Calculated properties

crystal	space group	case	theory	resistivity from phonons at 300 K (in the basal plane) [μΩ cm]	resistivity from phonons at 300 K (along c) [μΩ cm]	electron-phonon coupling constant λ	electrons' mean free path at 300 K [nm]
Li3Al2	R-3m, #166	on the lattice of Li3In2	DFT-r2SCAN	19.62	22.69	0.397	10.13